amorphous SiO2 with 4.1 OH/nm², reaction O-[C4H12NSi]* + Ru(acac)3 → O-Ru(acac)2* + [C4H12NSi]acac (Ru(acac)3 = tris(acetylacetonato)ruthenium) at a full inhibitor layer of bis(dimethylamino)dimethylsilane (bound by SiMe2(NMe2)2 + H* → SiC4H12N* + C2H7N; 2.1 per nm²), less one molecule per cell,, surface cell area 1.45 nm² / r2SCAN+rVV10 (remark: one patch of a glass that a learned potential made; the reference layer relaxed to a lower form; the slab has a lower form) / Bader atomic charge of the Si atom taking part in the reaction, at the transition state 3.12 e / Bader atomic charge of the Ru atom taking part in the reaction, at the transition state 1.67 e